DFT results

At the r²SCAN level, orthorhombic TiWN₃ (Imm2) shows a transport spin polarization (negative if minority spins dominate) of 0.00 %, a minimum plasma frequency over all directions of 2.32 eV, a largest plasma energy ħω_p along any direction of 4.90 eV, a ρ × λ of 16.6 10⁻¹⁶ Ω m², a ρλ figure of merit along the optimum axis of 10.7 10⁻¹⁶ Ω m² and a resistivity–mean free path product along the least favorable axis of 38.3 10⁻¹⁶ Ω m². According to r²SCAN, hexagonal Nb₃AlC₂ (P6₃/mmc) has a transport spin polarization (negative if minority spins dominate) of 0.00 %, a minimum plasma frequency over all directions of 1.87 eV, a largest plasma energy ħω_p along any direction of 2.62 eV, a ρ × λ of 32.2 10⁻¹⁶ Ω m², a ρλ figure of merit along the optimum axis of 26.7 10⁻¹⁶ Ω m² and a resistivity–mean free path product along the least favorable axis of 54.7 10⁻¹⁶ Ω m². At the r²SCAN level, orthorhombic DyNiGa₄ (Cmcm) shows a transport spin polarization (negative if minority spins dominate) of 0.00 %, a minimum plasma frequency over all directions of 3.62 eV, a largest plasma energy ħω_p along any direction of 5.52 eV, a ρ × λ of 16.2 10⁻¹⁶ Ω m², a ρλ figure of merit along the optimum axis of 13.0 10⁻¹⁶ Ω m² and a resistivity–mean free path product along the least favorable axis of 25.5 10⁻¹⁶ Ω m². According to r2SCAN+rVV10, rhombohedral PdTe₃ (R3̄m) has a transport spin polarization (negative if minority spins dominate) of 0.00 %, a Fermi velocity (RMS average) of 10.13 10⁵ m/s, a minimum plasma frequency over all directions of 7.20 eV, a ρ × λ of 9.1 10⁻¹⁶ Ω m², a ρλ figure of merit along the optimum axis of 7.7 10⁻¹⁶ Ω m² and a resistivity–mean free path product along the least favorable axis of 10.0 10⁻¹⁶ Ω m². At the r²SCAN level, rhombohedral Ti₂InN (R3̄m) shows a transport spin polarization (negative if minority spins dominate) of 0.00 %, a minimum plasma frequency over all directions of 3.26 eV, a largest plasma energy ħω_p along any direction of 3.58 eV, a ρ × λ of 16.7 10⁻¹⁶ Ω m², a ρλ figure of merit along the optimum axis of 14.4 10⁻¹⁶ Ω m² and a resistivity–mean free path product along the least favorable axis of 18.1 10⁻¹⁶ Ω m². According to r²SCAN, KHf2Zr4As3Te6 (Cm) has a transport spin polarization (negative if minority spins dominate) of 0.00 %, a minimum plasma frequency over all directions of 0.24 eV, a largest plasma energy ħω_p along any direction of 3.81 eV, a ρ × λ of 29.7 10⁻¹⁶ Ω m², a ρλ figure of merit along the optimum axis of 19.8 10⁻¹⁶ Ω m² and a Fermi velocity (RMS average) of 5.40 10⁵ m/s. According to r²SCAN, tetragonal Sm₅Ir₃ (P4/ncc) has a transport spin polarization (negative if minority spins dominate) of 0.00 %, a minimum plasma frequency over all directions of 1.52 eV, a largest plasma energy ħω_p along any direction of 1.70 eV, a ρ × λ of 40.4 10⁻¹⁶ Ω m², a ρλ figure of merit along the optimum axis of 37.5 10⁻¹⁶ Ω m² and a resistivity–mean free path product along the least favorable axis of 42.0 10⁻¹⁶ Ω m². According to r²SCAN, rhombohedral CuAu₄Sn (R3) has a transport spin polarization (negative if minority spins dominate) of 0.00 %, a minimum plasma frequency over all directions of 5.66 eV, a largest plasma energy ħω_p along any direction of 6.23 eV, a ρ × λ of 13.1 10⁻¹⁶ Ω m², a ρλ figure of merit along the optimum axis of 11.9 10⁻¹⁶ Ω m² and a resistivity–mean free path product along the least favorable axis of 16.3 10⁻¹⁶ Ω m².